Calculated properties

Crystal & Case & Method & Remark & Energy relative to the separated atoms at R = 1.5 Å [eV] & Energy relative to the separated atoms at R = 1.6 Å [eV] & Energy relative to the separated atoms at R = 1.8 Å [eV] & Energy relative to the separated atoms at R = 2 Å [eV] \\
\hline
two-atom system of uncharged La and Re in free space & lowest electronic state found, relative to the separated-atom limit & scalar-relativistic MP2 & not checked against measurements; lacks spin-orbit coupling, which matters here; far from CCSD(T), as second order isn't enough & 23.88 & 11.95 & -0.013 & -3.474 \\